DFT results

c-boron nitride, copper replacing boron, charge +1, spin 3/2, about Td symmetry, nucleus: B with 4 N at 1.55 to 1.57 Å, 4.44 Å from the atom with the most spin, mean of 12 alike / PBEsol on HSE06 geometries / isotropic ¹¹B hyperfine coupling constant: -0.65 MHz / ¹¹B anisotropic hyperfine constant b (A∥ = a + 2b): 0.25 MHz / ¹¹B nuclear quadrupole coupling eQV_zz/h: -0.12 MHz / net unpaired spin inside the atomic Voronoi polyhedron: -0.001 electrons